First-principles data

formula; symmetry; functional; result
Ni₃RhY₂; R3̄m; DFT (r2SCAN); (ρλ)_max (worst transport axis) 11.4 ×10⁻¹⁶ Ω m²
NbSiTc; P6̄2m; DFT (r2SCAN); ⟨ε2^inter⟩ (800–2500 nm) 30
AgCuHf; P4/nmm; DFT (r2SCAN); E_f -0.03 eV/atom
Au₂IrSc₅; Pbam; DFT (r2SCAN); (ρλ)_max (worst transport axis) 48.0 ×10⁻¹⁶ Ω m²
Rh2NiGa; P4/mmm; DFT (r2SCAN); "hyperbolic window width 0.00 eV; ⟨ε2^inter⟩ (800–2500 nm) 35"
CaIn₂Pd₄Y; P6̄m2; DFT (r2SCAN); "elastic tensor component C11 148 GPa; elastic tensor component C12 82.3 GPa; elastic tensor component C13 57.8 GPa; elastic tensor component C33 110 GPa; elastic tensor component C44 30.3 GPa"
C₁₁H₁₁ClN₂O; P2₁; r2SCAN+rVV10; "EFG tensor eigenvalue Vzz for O -13.8 ×10²¹ V/m²; η of the EFG at O 0.58; magnitude of CQ(O) 8.57 MHz; frequency of the uppermost O NQR line 2.43 MHz; EFG tensor eigenvalue Vzz for Cl 34.5 ×10²¹ V/m²; η of the EFG at Cl 0.11"
Cl₂F₂KSc; P4/mmm; hybrid DFT (HSE06); theoretical band-gap energy 6.10 eV
GaAlCrF6; C2; r2SCAN+U; "bulk modulus divided by modulus of rigidity 2.60; P-wave velocity VP 3.87 km s⁻¹; transverse speed of sound 1.95 km s⁻¹; Debye velocity 2.19 km s⁻¹; θ_Debye 264 K; glass limit of κ_lat 0.71 W/m-K"
Hf3AuIn2; P4/mmm; DFT (r2SCAN); "mean Bader charge on hafnium atoms 1.02 e; mean Bader charge on gold atoms -1.45 e; mean Bader charge on indium atoms -0.81 e"
Cu₅SnY₁₂; Immm; DFT (r2SCAN); theoretical band-gap energy 0.00 eV
Ag₂CuSr₆; C2/m; DFT (r2SCAN); "luminous transmittance of a 10 nm thick film 59 %; hyperbolic window width 0.00 eV; ⟨ε2^inter⟩ (800–2500 nm) 34"
La₂MnRh₃Sn₄; P4̄m2; DFT (r2SCAN); "mean Bader charge on lanthanum atoms 1.58 e; mean Bader charge on manganese atoms 0.44 e; mean Bader charge on rhodium atoms -1.11 e; mean Bader charge on tin atoms -0.06 e"
NbWPd6; Pmm2; DFT (r2SCAN); Fermi-level density of states g(EF) in the presence of SOC 0.57 per eV per atom
La2Pd4Ge3Si; P-4m2; DFT (r2SCAN); "CIELAB lightness L* 75; a* coordinate in CIELAB color space 0.00; colour coordinate b* 7; CIE 1976 a,b chroma 7"
La4MnSe7; Cm; r2SCAN+rVV10; "me*[010] 0.41 m_0; effective electron mass in the a direction 0.71 m_0; electron effective mass perpendicular to the ab plane 1.8 m_0"
As₂CV₄; Pbam; DFT (r2SCAN); total magnetic moment per atom 0.00 μB/atom
CoNb₂Zn₃; P6₃/mmc; DFT (r2SCAN); N(EF) 0.64 per eV per atom
Bi₂Ca₂SSc₂; I4/mmm; r2SCAN+rVV10; ⟨ε2^inter⟩ (800–2500 nm) 8.5
CaGeSi; R3̄m; DFT (r2SCAN); (ρλ)_max (worst transport axis) 90.5 ×10⁻¹⁶ Ω m²
HfLi₂Se₃; C2/m; DFT (r2SCAN); "Hf–Se nearest-neighbor distance 2.67 Å; Li–Se nearest-neighbor distance 2.69 Å"
F₈In₂Zn₃; C2/m; r2SCAN+rVV10 shifted to the HSE06 gap; "refractive index in the long-wavelength limit 1.75; ε_inf 3.07; refractive index at a wavelength of 589 nm 1.82; zero-frequency electronic birefringence Δn(0) 0.117; optical birefringence at 589 nm 0.162; Abbe's number 13"
Hf₆InN; R3̄; DFT (r2SCAN); "reflectivity (450 nm) 46 %; reflectivity (550 nm) 49 %; reflectivity (633 nm) 53 %; reflectivity (650 nm) 54 %"
IrMgZr; Pnma; DFT (r2SCAN); "Fermi-level density of states g(EF) in the presence of SOC 0.57 per eV per atom; cohesive energy Ec including the spin-orbit interaction 5.24 eV/atom"